First-principles data

Ti(CH3CH(CH2)CH3)Br3* → TiBr3* + CH3CH(CH2)CH3* on the Al-terminated Al3Ti(110) surface was studied in RPBE//rev-vdW-DF2 (remark: this method puts whole depositions too far uphill; the program warned about an electronic state), where its energy change of the surface reaction, each species adsorbed on its own equals -0.23 eV.
aqueous-phase Si–Ge bond scission by HF2⁻ in the Si(OSiH3)3-GeH3 model cluster for SiGe under native oxide (associative pathway, 3 additional explicit waters, etchant concentration 1 mol/L) was studied in ωB97M-V/SMD//B3LYP-D4 (remark: this method missed its lab check; the change with temperature is unreliable; B3LYP-D4 and ωB97M-V disagree, so the saddle may be misplaced; ωB97M-V's barriers for Ge and SiGe are far above those from measured etch rates), where its overall free-energy barrier ΔG‡ (80 °C, largest climb from the reactants or any earlier minimum) equals 71.4 kJ/mol and its log10 of the per-bond transition state theory rate in s⁻¹ at 80 °C in 1 M etchant equals 2.3.
Within optB88-vdW//r2SCAN+rVV10, the reaction O-H* + Ta(NMe2)5 → O-Ta(NMe2)4* + HNMe2 (Ta(NMe2)5 = pentakis(dimethylamido)tantalum) on SiOCH, modeled as methylated amorphous SiO2 with 2.8 Si-CH3 and 1.4 OH per nm² (surface cell area 1.45 nm²) (remark: not checked against measurements; one patch of a glass that a learned potential made; the slab may have a lower form) is found to have an adsorbed-product state energy with respect to the isolated reactants of -1.95 eV, a ΔE, separated reactants → separated products of -1.61 eV and an energy required to desorb the gaseous product of 0.34 eV.
Within r2SCAN+rVV10, Lu-doped rocksalt Al0.75Sc0.25N with 2.08% of the cation sites substituted (fully relaxed, single Al35Sc12LuN48 SQS) is found to have an effective coordination number of nitrogen of 5.8 and a mean bond length around N of 2.083 angstrom.
Within DFT (PBEsol), tetragonal Co2ZrSi2 in I4/mmm, tetragonal is found to have a cell length a of 3.7042 angstrom and a unit-cell edge length c of 9.5801 angstrom.
An O atom (bonded to 1 In, 1 Ga and 1 Zn; 3.53 Å from the defect) at an O vacancy holding one H (charge -1; as H on metal; the missing O was bonded to 1 In and 3 Zn; nearest metals In at 1.4 Å, Zn at 2.2 Å, Zn at 2.4 Å, Zn at 3.0 Å and In at 3.2 Å) in amorphous InGaZnO4 was studied in r2SCAN meta-GGA (remark: not checked against measurements; a learned potential made the glass; metals trap two of the electrons, and in HSE06 such forms are almost never as stable as charge +1; includes a lasting rearrangement of the glass; without the cell's charged background, about 0.2 eV higher per unit of positive charge; with the core hole its sign may differ), where its O 1s binding energy shift without final-state effects, relative to the O average in the defect-free film equals 0.03 eV and its initial-state O 1s core-level binding energy shift relative to the same atom in the defect-free structure equals 0.02 eV.
a free-standing (110) film of 4 cation layers cut from tetragonal (P42/nmc) ZrO2 (indexed on a 3.6 × 3.6 × 5.2 Å cell, with 2 × (O replaced by 2 F) on each face per 26 Å² cell) was studied in PBEsol on r2SCAN+rVV10 geometries (remark: not checked against measurements), where its E(parent bulk) − E(monoclinic P21/c bulk) equals 78.7 meV per cation.
Within r2SCAN meta-GGA, aluminum substituted for silicon at the coincidence interface between silicon-terminated CoSi2(111) and ruthenium (0001) (substituting on the most open Si site, one solute atom per 0.86 nm², matched at 7:13 surface cells, rotated by 5.2°, Ru strained by 2% and 2%) (remark: not checked against measurements; an idealized interface, with no sites tried inside the Ru) is found to have an E_seg vs. substitutional solute in bulk CoSi2 (E_seg < 0: segregation favored) of -0.32 eV.
gaseous InMe3(NMe3) (name: trimethyl(trimethylamine)indium) was studied in PBE0-D3(BJ)//ωB97X-D3(BJ) (remark: not checked against measurements; the ion is at best metastable; a dipole-bound anion wouldn't show in this basis), where its EA_ad (anion is a loosely bound fragment complex) equals -0.37 eV.
Within rev-vdW-DF2, the C* adlayer on C54-TiSi2(131) (Si/Ti termination, a < b < c) (supercell area of 1.11 nm²) (remark: not checked against measurements; the surface itself rearranges; lies above a mixture of thinner and denser layers in rev-vdW-DF2; may be far too high, as forms that rebuild the surface were set aside) is found to have an integral formation energy per adsorbate at 9.0 nm⁻², CH4(g)/H2(g) references of 1.96 eV.
Within HSE06 on r2SCAN geometries, a Ga atom (bonded to 4 O; 4.00 Å from the defect) at an O vacancy (charge +2; the missing O was bonded to 1 Ga and 3 Zn; nearest metals Zn at 2.2 Å, Ga at 2.5 Å, Zn at 2.6 Å, Zn at 2.7 Å and Zn at 3.4 Å) in amorphous In-Ga-Zn-O (In:Ga:Zn = 1:3:6) (remark: such values missed their lab check; a learned potential made the glass) is found to have a gallium-71 quadrupolar coupling C_Q of 26.2 MHz.
Within r2SCAN+rVV10, Si(111) bearing one H per top Si atom, following adsorption of 5.2 HCl per nm² (1.15 nm² supercell) (remark: a rebuilt layer, which a real surface needn't reach) is found to have an average Bader charge on added Cl atoms coordinated to 1 Si of -0.77 e and an average Cl–Si distance for added Cl with 1 bonded Si neighbours of 2.058 angstrom.